Calculated properties

Within rev-vdW-DF2//r2SCAN+rVV10, MoOF4 adsorbed on a full inhibitor layer of bis(dimethylamino)dimethylsilane (bound by SiMe2(NMe2)2 + H* → SiC4H12N* + C2H7N; 1.8 per nm²), less one molecule per cell, on a-Al2O3 slab with 7.2 surface OH per nm² (supercell area of 1.11 nm²) (remark: not checked against measurements; includes a rearrangement of the surface; one patch of a glass that a learned potential made; the slab has a lower form) is found to have a molecular adsorption energy (negative if bound) of -1.33 eV. The reaction Mo(cht)(CO)3 → Mo(cht)(CO)2* + CO* (Mo(cht)(CO)3 = tricarbonyl(cycloheptatriene)molybdenum) at a full inhibitor layer of pyridine (bound by pyridine → C5H4N* + ½ H2; 4.5 per nm²) on TiN (100), bare (supercell area of 1.78 nm²) was studied in r2SCAN+rVV10 (remark: not checked against measurements; from a constrained structure, not a true saddle), where its TS energy relative to separated reactants equals 6.03 eV and its ΔETS, inhibited minus uninhibited surface, each at its best site equals 7.08 eV. Within r2SCAN+rVV10, hydridodimethylaluminium adsorbed on a full inhibitor layer of (dimethylamino)trimethylsilane (bound by SiMe3(NMe2) + H* → SiC3H9* + C2H7N; 0.7 per nm²) on methylated amorphous SiO2 (a model of SiOCH), with 2.8 Si-CH3 and 1.4 OH per nm² (1.45 nm² cell) (remark: one patch of a glass that a learned potential made; the slab may have a lower form) is found to have a closest approach of the molecule's Al to any surface O atom of 2.06 Å, a height of the precursor Al atom above the topmost heavy atom of the undisturbed layer of -1.4 Å and an adsorbate net charge from Bader analysis of 0.03 e. The reaction [C8H17O3P]H* + HfCp(NMe2)3 → [C8H17O3P]Hf(C5H5)(NMe2)2* + HNMe2 (HfCp(NMe2)3 = (cyclopentadienyl)tris(dimethylamido)hafnium) at a full inhibitor layer of octylphosphonic acid (bound by OctPO3H2 + OH* → PC8H17O3* + H* + H2O; 5.0 per nm²) on a-HfO2 slab with 6.7 surface OH per nm² (1.19 nm² supercell, gas pressure 10 Pa) was studied in transition-state theory on rev-vdW-DF2//r2SCAN+rVV10 (remark: not checked against measurements; from a constrained structure, not a true saddle; one patch of a glass that a learned potential made; the reference layer relaxed to a lower form; with estimated vibrations), where its Arrhenius activation energy at 250 °C, relative to the adsorbed state equals 8.10 eV, its log10 of the forward rate constant from the adsorbed state (s⁻¹) at 250 °C equals -69.9 and its lg of the reactive collision probability at the surface at 250 °C equals -84.6. The reaction [C3H5O]* + MoCl5 → Cl* + [C3H5O]MoCl4 at a full inhibitor layer of acetone (bound by acetone → C3H5O* + ½ H2; 4.7 per nm²) on bare W(110) (1.48 nm² cell, gas at 10 Pa) was studied in transition-state theory on r2SCAN+rVV10 (remark: not checked against measurements; each molecule is taken to wait as the bound ion; from a constrained structure, not a true saddle; the adsorbed precursor is ionized, so this holds only at about one per cell; the top may be a constrained point on the way into the layer; with estimated vibrations), where its lg(r_net / s⁻¹) per site, competing pathways excluded, T = 250 °C equals 0.3, its lg(r_net / s⁻¹) per site, competing pathways excluded, T = 400 °C equals 2.8 and its lg(r_net / s⁻¹) per site, competing pathways excluded, T = 550 °C equals 2.9. Within transition-state theory on r2SCAN+rVV10, H2O adsorbed on a full inhibitor layer of N,N-dimethylaniline (bound by PhNMe2 → C8H10N* + ½ H2; 1.9 per nm²) on bare Ru(0001) (1.57 nm² cell) (remark: this method missed its lab check on layers' densities and losses) is found to have an Arrhenius parameter Ea of molecular desorption at 250 °C of 0.38 eV, a log10(A_des / s⁻¹) for molecular desorption at 250 °C of 14.5, a log10(k_des/s⁻¹) for molecular desorption at 150 °C of 10.0, a log10(k_des/s⁻¹) for molecular desorption at 250 °C of 10.9, a log10(k_des/s⁻¹) for molecular desorption at 350 °C of 11.4 and a log10(k_des/s⁻¹) for molecular desorption at 450 °C of 11.8. The reaction Mo(MeCp)(CO)(NO)* + H2 → MoH(MeCp)(CO)(NO)* + H* (with that H on an atom that held the fragment, with further changes of bonds) on amorphous MoO3 with 4.1 OH per nm² (a model of molybdenum's native oxide), carrying the product of Mo(MeCp)(CO)2(NO) → Mo(MeCp)(CO)(NO)* + CO (1.46 nm² supercell, gas pressure 10 Pa) was studied in transition-state theory on r2SCAN+rVV10 (remark: not checked against measurements; a spin crossing wasn't calculated; one patch of a glass that a learned potential made; other bonds change too; the precursor's own reaction is doubtful), where its log10 of the back-reaction rate constant in s⁻¹ at 250 °C equals 1.6. Within optB88-vdW//r2SCAN+rVV10, the reaction Si(nPr)(OMe)3 → Si(nPr)(OMe)2* + OMe* (Si(nPr)(OMe)3 = trimethoxy(propyl)silane) on amorphous WO3 with 4.1 OH per nm² (a model of tungsten's native oxide) (1.46 nm² cell) (remark: r2SCAN+rVV10 missed its lab check on barriers; a higher saddle may lie on the way; an unconfirmed saddle; one patch of a glass that a learned potential made) is found to have an ETS − EIS, with the adsorbed state as initial state (IS) of 1.05 eV and a TS energy relative to separated reactants of -0.36 eV. Within transition-state theory on optB88-vdW//r2SCAN+rVV10, the reaction Si-H* + Ru(dmpd)2 → Si-Ru(dmpd)* + Hdmpd (with further changes of bonds; Ru(dmpd)2 = bis(2,4-dimethylpentadienyl)ruthenium) on dimerized Si(100)-(2×1) surface saturated with one H atom per dimer atom (1.18 nm² supercell, gas pressure 10 Pa) (remark: r2SCAN+rVV10 missed its lab check on sticking probabilities; a lower path may exist; crowded by its periodic images; the saddle may be that of another motion) is found to have a log10 of the forward rate constant from the adsorbed state (s⁻¹) at 250 °C of 2.2, a log10 of the back-reaction rate constant in s⁻¹ at 250 °C of 3.7 and a lg of the reactive collision probability at the surface at 250 °C of -8.5. The reaction N-H* + Ru(dmbd)(CO)3 → N-Ru(CO)3(dmbd·H)* (Ru(dmbd)(CO)3 = tricarbonyl(2,3-dimethylbutadiene)ruthenium) on amorphous Si3N4 with 4.3 F and 4.3 NH per nm² (1.16 nm² cell) was studied in rev-vdW-DF2//r2SCAN+rVV10 (remark: r2SCAN+rVV10 missed its lab check on barriers; its edge-sharing tetrahedra may be unusually reactive; one patch of a glass that a learned potential made; the slab has a lower form), where its ETS − EIS, with the adsorbed state as initial state (IS) equals 1.89 eV and its TS energy relative to separated reactants equals 1.20 eV. The reaction Hf(OiPr)4 → C12H27HfO4* + H* (by C-H scission; Hf(OiPr)4 = tetraisopropoxohafnium) at a full inhibitor layer of acetic acid (bound by AcOH → C2H3O2* + ½ H2; 6.7 per nm²), less one molecule per cell, on clean (111) surface of copper (1.48 nm² supercell, gas pressure 10 Pa) was studied in transition-state theory on rev-vdW-DF2//r2SCAN+rVV10 (remark: not checked against measurements; assumes that the H is carried off; the inhibitors move aside, over an unknown barrier; with estimated vibrations), where its lg(r_net / s⁻¹) per site, competing pathways excluded, T = 150 °C equals -5.5, its lg(r_net / s⁻¹) per site, competing pathways excluded, T = 250 °C equals -5.2 and its lg(r_net / s⁻¹) per site, competing pathways excluded, T = 350 °C equals -4.9. Within RPBE//r2SCAN+rVV10, the reaction C3H9Si* → CH3* + C2H6Si* at a full inhibitor layer of chlorotrimethylsilane (bound by SiMe3Cl → SiC3H9* + Cl*; 2.0 per nm²) on clean (110) surface of molybdenum (supercell area of 1.54 nm²) (remark: r2SCAN+rVV10 missed its lab check on layers' densities and losses) is found to have an activation energy of 0.42 eV. Within rev-vdW-DF2//r2SCAN+rVV10, the reaction Hf(NMe2)4 → C8H23HfN4* + H* (by C-H scission; Hf(NMe2)4 = tetrakis(dimethylamido)hafnium) at a full inhibitor layer of (dimethylamino)trimethylsilane (bound by SiMe3(NMe2) → SiC5H14N* + H*; 2.7 per nm²) on adsorbate-free (111) surface of CoSi2 whose outermost trilayer is Si-Co-Si (supercell area of 1.10 nm²) (remark: not checked against measurements; from a constrained structure, not a true saddle) is found to have a TS energy relative to separated reactants of 3.47 eV, an ETS − EIS, with the adsorbed state as initial state (IS) of 4.12 eV and a ΔETS, inhibited minus uninhibited surface, each at its best site of 5.39 eV. The reaction N-H* + Mo(PhEt)2 → N-Mo(PhEt)(PhEt·H)* (Mo(PhEt)2 = bis(ethylbenzene)molybdenum) on a-Si2N2O with NH2, OH and NH surface densities of 1.7, 3.4 and 3.4 nm⁻² (supercell area of 1.18 nm²) was studied in optB88-vdW//r2SCAN+rVV10 (remark: not checked against measurements; its edge-sharing tetrahedra may be unusually reactive; one patch of a glass that a learned potential made; the slab has a lower form), where its reaction energy from the separated reactants to the adsorbed products equals 0.43 eV.